BaZn₂BiP in No. 62 by r2SCAN => calculated density 6.66 g/cm^3, ΔE vs. competing phases 13 meV/atom, energy of cohesion 2.79 eV/atom
KAuBi in P63/mmc by r2SCAN => calculated density 7.22 g/cm^3, energy of cohesion 2.52 eV/atom, density of states at the Fermi level 0.44 per eV per atom
ZnIn₂Te₂Se₂ in No. 5 by r2SCAN => calculated density 5.41 g/cm^3, ΔE vs. competing phases 15 meV/atom
CsAgCrF6 in Imma by r2SCAN+rVV10 => calculated density 4.73 g/cm^3, ΔE vs. competing phases 12 meV/atom, energy of cohesion 4.04 eV/atom, density of states at the Fermi level 0.65 per eV per atom
Rb3LuBr6 in P21/c by r2SCAN+rVV10 => calculated density 4.07 g/cm^3, ΔE vs. competing phases 23 meV/atom, energy of cohesion 3.65 eV/atom
2H-LiTaS₂ by r2SCAN => calculated density 6.67 g/cm^3, ΔE vs. competing phases -49 meV/atom, energy of cohesion 5.31 eV/atom
Na3CuF4 in R3m by r2SCAN+rVV10 => calculated density 3.49 g/cm^3, energy of cohesion 3.89 eV/atom
CoGeSe₃ in No. 132 by r2SCAN => calculated density 4.88 g/cm^3, ΔE vs. competing phases 23 meV/atom, energy of cohesion 3.54 eV/atom
RhCdPb in No. 62 by r2SCAN => calculated density 11.45 g/cm^3, ΔE vs. competing phases 56 meV/atom, energy of cohesion 3.21 eV/atom, density of states at the Fermi level 0.44 per eV per atom
LuCuOTe in P4/nmm by r2SCAN+rVV10 => calculated density 8.98 g/cm^3, ΔE vs. competing phases 58 meV/atom, energy of cohesion 5.49 eV/atom
Mn₂GeO₆ in No. 65 by r2SCAN+U => calculated density 5.54 g/cm^3, ΔE vs. competing phases 0 meV/atom
Cs₉Cr₇O₂₄ in No. 146 by r2SCAN+U => calculated density 3.75 g/cm^3, ΔE vs. competing phases 19 meV/atom
RbMoO3 in Fd-3m, no spin by r2SCAN => calculated density 5.17 g/cm^3, energy of cohesion 5.00 eV/atom, density of states at the Fermi level 1.333 per eV per atom
manganese bismuth selenide in No. 166 by r2SCAN+rVV10 => calculated density 7.09 g/cm^3, ΔE vs. competing phases 15 meV/atom, energy of cohesion 3.33 eV/atom
PdICl in No. 2 by r2SCAN+rVV10 => calculated density 5.21 g/cm^3, ΔE vs. competing phases 43 meV/atom, energy of cohesion 2.85 eV/atom
diiron arsenide in No. 62 by r2SCAN => calculated density 7.52 g/cm^3, energy of cohesion 4.09 eV/atom, density of states at the Fermi level 0.433 per eV per atom
Na₃Os₂O₇ in No. 139 by r2SCAN => calculated density 6.49 g/cm^3, ΔE vs. competing phases 44 meV/atom, energy of cohesion 4.72 eV/atom, density of states at the Fermi level 0.47 per eV per atom
La4Cu3RuO12 in P-1 by r2SCAN => calculated density 7.12 g/cm^3, ΔE vs. competing phases 9 meV/atom, energy of cohesion 5.74 eV/atom, density of states at the Fermi level 0.08 per eV per atom
URuSi in No. 62, spin-unpolarized by r2SCAN => calculated density 12.31 g/cm^3, energy of cohesion 6.04 eV/atom, density of states at the Fermi level 1.434 per eV per atom
La₂IrAu in No. 11 by r2SCAN => calculated density 10.69 g/cm^3, energy of cohesion 5.49 eV/atom, density of states at the Fermi level 0.592 per eV per atom
LiLaTe in No. 194 by PBE => calculated density 5.96 g/cm^3, ΔE vs. competing phases 27 meV/atom, energy of cohesion 3.79 eV/atom, density of states at the Fermi level 0.44 per eV per atom
Cu₆TiWS₈ in No. 216 by r2SCAN => calculated density 4.49 g/cm^3, ΔE vs. competing phases -18 meV/atom, energy of cohesion 4.40 eV/atom
titanium monophosphide in No. 194, spin-unpolarized by r2SCAN => calculated density 4.23 g/cm^3, energy of cohesion 5.35 eV/atom, density of states at the Fermi level 0.39 per eV per atom; vs measured: TiP (P63/mmc): density = 4.269 g/cm³ (X-ray)
Ba₂Fe₂Al₂H₁₃ in No. 149 by r2SCAN => calculated density 3.96 g/cm^3, ΔE vs. competing phases 24 meV/atom, energy of cohesion 2.99 eV/atom, density of states at the Fermi level 0.15 per eV per atom